DFT results

[r²SCAN] La4Bi3Te (P2/c, #13), (100) biaxial strain, ε = -1%: longest distance from Bi to its first shell of neighbours = 3.306 Å, strain normal to the (100) plane = 1.020 %
[r²SCAN] In7GaAs4Bi4 (Pm, #6), -1% uniaxial strain parallel to [010]: longest distance from Bi to its first shell of neighbours = 2.928 Å, mean transverse strain = 0.291 %
[PBEsol] Bi-IV: longest distance from Bi to its first shell of neighbours = 3.704 Å
[PBEsol] AgBi2S3Cl (P21/m), -1% biaxial strain in the (001) plane: longest distance from Bi to its first shell of neighbours = 3.208 Å, strain normal to the (001) plane = 1.158 %
[r²SCAN] α-Bi2O3 (P21/c), +1% uniaxial strain along [100]: longest distance from Bi to its first shell of neighbours = 2.838 Å, mean transverse strain = -0.447 %
[rev-vdW-DF2] Bi2Te3 (C2/m, #12), at a pressure of 1 GPa: longest distance from Bi to its first shell of neighbours = 3.349 Å, change in volume = -3.378 %
[r²SCAN] La6As2SbBi3 (C2/m), -2% biaxial strain in the (010) plane: longest distance from Bi to its first shell of neighbours = 3.317 Å, strain normal to the (010) plane = 1.487 %
[PBEsol] CuBiW2O8 (P1, #1), at a pressure of 5 GPa: longest distance from Bi to its first shell of neighbours = 2.336 Å, change in volume = -6.133 %
[HSE06] Ba2Bi2O5 (Ima2, #46), (001) biaxial strain, ε = -4.5% (remark: doubtful: two programs disagree under PBEsol): longest distance from Bi to its first shell of neighbours = 2.671 Å
[r2SCAN+rVV10] Pb4Bi4Se5Te5 (Pm, #6), (001) biaxial strain, ε = +1.6%: longest distance from Bi to its first shell of neighbours = 3.303 Å, strain normal to the (001) plane = -1.842 %
[r²SCAN] low-temperature monoclinic BaBiO3 (P21/c), +1% biaxial strain in the (001) plane: longest distance from Bi to its first shell of neighbours = 2.325 Å, strain normal to the (001) plane = -0.701 %
[r²SCAN] Sc8AsPBi6 (Immm), +1% biaxial strain in the (100) plane: longest distance from Bi to its first shell of neighbours = 3.137 Å, strain normal to the (100) plane = -0.722 %
[HSE06] Li2Ba2BiSb (Imma, #74), (001) biaxial strain, ε = +1%: longest distance from Bi to its first shell of neighbours = 3.005 Å, strain normal to the (001) plane = -0.801 %